## Ni substituting for Si at the Σ5 (310)[001] symmetric tilt grain boundary in fluorite NiSi2, substituting for Si 2.1 Å from the boundary plane, one antisite atom per 0.92 nm²
r²SCAN results
remark: not checked against measurements
bulk-to-segregation-site energy difference for the solute, substitutional in bulk NiSi2 as reference (negative = exothermic segregation): 0.26 eV